DFT results

## methylated amorphous SiO2 (a model of SiOCH), with 2.8 Si-CH3 and 1.4 OH per nm², reaction CH3O3S* + H* → MeSO3H at a full inhibitor layer of methanesulfonic acid (bound by MeSO3H + OH* → CH3SO3* + H2O; 0.7 per nm²), 1.45 nm² cell
optB88-vdW//r2SCAN+rVV10 results
remark: r2SCAN+rVV10 missed its lab check on layers' densities and losses; a lower path may exist; one patch of a glass that a learned potential made; the products lie above the transition state; the saddle may be that of another motion; the slab may have a lower form
Ea: 1.05 eV

## Si(111), with one H on each top Si atom, etch step (*Si)GeH(OH)2 + H2O(g) → *SiH + GeH(OH)3(g) (H2O breaking the last Ge-Si back bond), 1.15 nm² cell
ωB97M-V//r2SCAN+rVV10 results
remark: r2SCAN+rVV10 missed its lab check on barriers
E(TS) − E(adsorbed state): 1.90 eV
transition-state energy relative to the separated reactants: 1.52 eV
transition-state energy relative to the adsorbed products: 1.64 eV